Simulation summary

With the Wannier-Mott model (on r2SCAN's masses and permittivity), we obtain for ordered Mg0.5Zn0.5Se [P-4m2, #115] (remark: by the Wannier-Mott model) a calculated exciton binding energy included in the optical gap of 0.06 eV. With r2SCAN, we obtain for Y3C [C2/m, #12] (spin-orbit: if heavy) a r2SCAN resistivity of a square wire of width 8 nm at 300 K, including any spin-orbit correction of 140.7 μΩ-cm. With PBEsol, we obtain for a (101)-oriented surface of Sc5Rh [C2/m, #12] (remark: perhaps lowered by a distortion) a surface energy of 1.2 J/m2. With r2SCAN, we obtain for Ba7Al13 [P-3m1, #164] a hyperbolic bandwidth of 0.00 eV, a chroma in the L*a*b* color space of 2, a lightness L* of 79, an a* of -2, a CIELAB b* of -1 and a minimum plasma energy over polarizations of 1.44 eV. With r2SCAN, we obtain for a (111)-oriented surface of BaAu3Cd2 [Cmcm, #63] a surface energy of 0.7 J/m2. Calculations on Ag2ZnSiSe4 [I-4, #82] with r2SCAN yield a density of 5.38 g/cm^3, a decomposition energy ΔEd (compound minus competing phases) of 6 meV per atom and a cohesive energy (E_coh) of 3.22 eV atom⁻¹. With Boltzmann equation in r2SCAN, we obtain for SrCaSn [Pnma, #62] a wave-like tunneling fraction of the lattice thermal conductivity at 300 K from the Boltzmann transport equation with r2SCAN of 5.41 %, a ratio of κL in the most conductive direction to that in the least conductive at 300 K (Boltzmann transport, r²SCAN) of 1.18, a worst-direction phonon thermal conductivity kph at 300 K (Boltzmann transport, r2SCAN) of 1.87 W m⁻¹ K⁻¹, an average frequency-normalised phonon linewidth at 300 K (Boltzmann transport, r2SCAN) of 1.33 % and an average lattice thermal conductivity at 300 K (r2SCAN) of 2.02 W m⁻¹ K⁻¹. With r2SCAN, we obtain for La5Ru2 [C2/c, #15] a formation energy of -0.3 eV atom⁻¹. Calculations on KCa2LaF8 [I4/mmm] with r2SCAN yield an elastic shear modulus of 34 GPa and an E-modulus of 88 GPa. Calculations on a (10-11)-oriented surface of Co3Te8 [R-3, #148] with r2SCAN+rVV10 yield a surface energy of 0.6 J/m2. With r2SCAN, we obtain for a (11-23)-oriented surface of YAl3Ge3 [R-3, #148] a surface energy of 0.7 J/m2. Calculations on LuSnSbO6 [P312, #149] with Slack's formula on r2SCAN's elastic constants yield a κL (Slack, 300 K) of 12.15 W m⁻¹ K⁻¹. Calculations on Sr2CaBN3 [P4/mmm, #123] with DD-RSH-CAM with spin-orbit coupling yield a calculated band gap Eg of 2.2 eV. Calculations on Hf4CdC3 [P6_3/mmc, #194] with r2SCAN yield a mean atomic volume of 15 Å³ per atom. With HSE06, we obtain for delafossite CuCoO2 [R-3m] a calculated direct gap Eg^dir of 3.25 eV. With r2SCAN, we obtain for a (3-1-21)-oriented surface of Chevrel-phase Mo3Se4 a surface energy of 0.4 J/m2. Calculations on Ni3InGa2 [P6/mmm, #191] with r2SCAN, from the Fermi surface yield a mean plasma energy ħω_p of 5.43 eV. With HSE06, we obtain for Cu2HgSiTe2Se2 [C2] a HSE06 BTE lattice thermal conductivity κL in the best-conducting direction at 300 K of 1.78 W m⁻¹ K⁻¹. Calculations on Mg2SnSiN4 [I-42m] with PBEsol, with HSE06's band energies yield a hole mobility weighted by the density-of-states effective mass to the power 3/2 of 200 cm²/(V s) and an ab-plane hole mobility μh for tetragonal, trigonal or hexagonal symmetry of 35 cm²/(V s). With r2SCAN, we obtain for a (012)-oriented surface of Sr2Ga3Sn [Fmmm, #69] a surface energy of 0.8 J/m2. Calculations on a (310)-oriented surface of HfTi4N4 [I4/m, #87] with r2SCAN yield a surface energy of 1.6 J/m2. With HSEsol, we obtain for RbKSbF5 [Cmcm, #63] a calculated band gap Eg of 6.0 eV. With r2SCAN, we obtain for CePdHg [P-62m, #189] (remark: the magnetic order is undecided) a largest local moment of 1.03 μ_B, a μ_0M_s of 0.19 T, a spin polarization ratio at the Fermi energy (absolute value) of 19 % and a ferromagnetic stabilization energy relative to the lowest competing magnetic order of 2 meV per magnetic atom. Calculations on low-temperature monoclinic BiPO4 with Boltzmann equation in r2SCAN yield a wave-like tunneling fraction of the lattice thermal conductivity at 300 K from the Boltzmann transport equation with r2SCAN of 29.31 %, a ratio of κL in the most conductive direction to that in the least conductive at 300 K (Boltzmann transport, r²SCAN) of 1.41, a worst-direction phonon thermal conductivity kph at 300 K (Boltzmann transport, r2SCAN) of 1.24 W m⁻¹ K⁻¹, a r2SCAN average phonon linewidth-to-frequency ratio at 300 K of 4.4 % and an average lattice thermal conductivity at 300 K (r2SCAN) of 1.45 W m⁻¹ K⁻¹.